Simulation summary

When [AlMe2(OiPr)]2 adsorbed on hydroxylated α-Al2O3(0001), with 15.3 bridging OH per nm² (coverage 0.73 per nm², intact) is calculated with HSE06-D3//r2SCAN+rVV10 (remark: not checked against measurements), the adsorption energy (negative if bound) is -1.04 eV.
We ran r2SCAN+rVV10 on HCHO adsorbed on hydroxylated monoclinic HfO2(-111), with 2.3 terminal OH and 2.3 bridging OH per nm² (coverage 0.76 per nm², intact) (remark: not checked against measurements; a bond of the surface opens) and found that its adsorption energy (negative if bound) is -1.53 eV.